Calculated properties

| formula | system | method | remark | result |
|---|---|---|---|---|
| the aqueous cleavage of the Ge-Si bond of GeH(OH)2-SiH3 (a cluster model of SiGe) by HF2⁻ | 3 further explicit waters, etchant at 1 mol/L, direct path with no adduct | PBE0-D3(BJ)/SMD//B3LYP-D4 | this method missed its lab check | ΔG of the reactant complex vs. separated reactants (25 °C) 15.3 kJ/mol; Gibbs energy of the first transition state relative to the separated reactants (Ge-F forms, Ge-Si breaks and 2 H transfers, 25 °C) 141.6 kJ/mol; ΔG(INT) relative to isolated reactants (bond cleaved, new group on central atom, T = 25 °C) 128.0 kJ/mol; ΔG(TS2, 3 H transfers) vs. separated reactants at 25 °C 126.0 kJ/mol; G(product complex) − G(separated reactants) at 25 °C -7.8 kJ/mol |
| gas-phase reaction Sn(NHMe)4 → Sn(NHMe)3 + NHMe | - | a collision-limit estimate on PBE0-D3(BJ) | not checked against measurements | log10 of an upper bound on the high-pressure rate constant in s⁻¹ at 200 °C -7.6; log10 of an upper bound on the high-pressure rate constant in s⁻¹ at 300 °C -2.8; log10 of an upper bound on the high-pressure rate constant in s⁻¹ at 400 °C 0.5 |